When copper (110) surface, bare before adsorption, with 2.8 × 10¹⁴ Cl atoms/cm² adsorbed (0.72 nm² supercell) is calculated with r²SCAN+rVV10 (remark: this method missed its lab check on level shifts), the E_vac − E_F is 5.36 eV and the work function change relative to the unmodified surface is 0.82 eV. When a freestanding (001) thin film (t = 1.14 nm) of tetragonal PTa (I4_1md, No. 109) (8 atomic layers thick, inequivalent surfaces, Ta termination on top) is calculated with PBEsol on rescaled r²SCAN geometries (remark: this method missed its lab check on elements' work functions), the average work function of the top and bottom surfaces is 4.92 eV. We ran rev-vdW-DF2 on atomic H adlayer on Al-terminated Al3Ta(110) (supercell area of 1.4 nm²) (remark: the surface itself rearranges) and found that its work function at an adsorbate density of 15.1 nm⁻² is 4.30 eV, its mean net charge per adsorbate from Bader analysis, coverage 15.1 per nm² is -0.73 e, its work function at an adsorbate density of 17.2 nm⁻² is 4.42 eV, its mean net charge per adsorbate from Bader analysis, coverage 17.2 per nm² is -0.73 e, its work function at an adsorbate density of 23.7 nm⁻² is 4.66 eV and its mean net charge per adsorbate from Bader analysis, coverage 23.7 per nm² is -0.72 e. We ran rev-vdW-DF2 on an adlayer of CH3 on the Si-terminated (111) surface of CoSi2 (supercell area of 1.12 nm²) and found that its work function at an adsorbate density of 0.9 nm⁻² is 4.94 eV and its mean net charge per adsorbate from Bader analysis, coverage 0.9 per nm² is -0.59 e. We ran r²SCAN+rVV10 on pseudomorphic Ag on Zn(0001) (2 monolayers) and found that its work function, φ is 4.88 eV, its shortest bond from the contact layer to a substrate Zn atom is 2.90 Å, its q_Bader per atom (first layer) is -0.04 e, its abs(μ_spin) per atom (Hirshfeld, top layer) is 0.00 Bohr magnetons and its top-layer ε_d relative to E_F is -4.77 eV. We ran r²SCAN+rVV10 on rhodium (100) surface, bare before adsorption, with 13.9 × 10¹⁴ O atoms/cm² adsorbed (1.15 nm² supercell) (remark: a rebuilt layer, which a real surface needn't reach; its electronic state is in doubt; this method missed its lab check on level shifts) and found that its E_vac − E_F is 6.71 eV and its work function change relative to the unmodified surface is 1.51 eV. We ran rev-vdW-DF2 on H adatom layer on TiN(100) terminated by both N and Ti atoms (supercell area of 1.07 nm²) and found that its work function at an adsorbate density of 0.9 nm⁻² is 3.69 eV, its mean net charge per adsorbate from Bader analysis, coverage 0.9 per nm² is -0.50 e, its work function at an adsorbate density of 3.7 nm⁻² is 3.84 eV, its mean net charge per adsorbate from Bader analysis, coverage 3.7 per nm² is -0.06 e, its work function at an adsorbate density of 5.6 nm⁻² is 4.14 eV and its mean net charge per adsorbate from Bader analysis, coverage 5.6 per nm² is -0.05 e. We ran rev-vdW-DF2 on aluminum adlayer on aluminum-terminated Ni2Al3(10-11) (supercell area of 1.21 nm²) and found that its work function at an adsorbate density of 0.8 nm⁻² is 4.04 eV, its mean net charge per adsorbate from Bader analysis, coverage 0.8 per nm² is -0.04 e, its work function at an adsorbate density of 2.5 nm⁻² is 4.20 eV, its mean net charge per adsorbate from Bader analysis, coverage 2.5 per nm² is -0.05 e, its work function at an adsorbate density of 4.1 nm⁻² is 4.26 eV and its mean net charge per adsorbate from Bader analysis, coverage 4.1 per nm² is -0.04 e. We ran rev-vdW-DF2 on the NH2 adlayer on the Si-terminated ZrSi2(021) surface (c < a < b) (supercell area of 0.92 nm²) and found that its work function at an adsorbate density of 1.1 nm⁻² is 4.41 eV, its mean net charge per adsorbate from Bader analysis, coverage 1.1 per nm² is -0.72 e, its work function at an adsorbate density of 4.4 nm⁻² is 2.98 eV, its mean net charge per adsorbate from Bader analysis, coverage 4.4 per nm² is -0.76 e, its work function at an adsorbate density of 6.6 nm⁻² is 2.33 eV and its mean net charge per adsorbate from Bader analysis, coverage 6.6 per nm² is -0.77 e. We ran PBEsol on rescaled r²SCAN geometries on a freestanding (111) thin film (t = 0.71 nm) of cubic Al3Sc (Pm-3m, No. 221) (3-layer slab) (remark: this method missed its lab check on elements' work functions) and found that its electron work function is 4.25 eV. We ran r²SCAN+rVV10 on a fully strained (unrelaxed in-plane) epitaxial W layer on Ta(100) (3 ML film) and found that its work function, φ is 4.05 eV, its shortest bond from the contact layer to a substrate Ta atom is 2.78 Å, its q_Bader per atom (first layer) is -0.33 e, its abs(μ_spin) per atom (Hirshfeld, top layer) is 0.65 Bohr magnetons and its top-layer ε_d relative to E_F is 0.13 eV. We ran r²SCAN+rVV10 on Mo(110)-(2×1)-O (0.5 ML, threefold hollow sites) after adsorption of 21.5 F atoms/nm² (1.12 nm² supercell) (remark: a rebuilt layer, which a real surface needn't reach; this method missed its lab check on level shifts) and found that its E_vac − E_F is 6.92 eV and its work function change relative to the unmodified surface is 1.74 eV.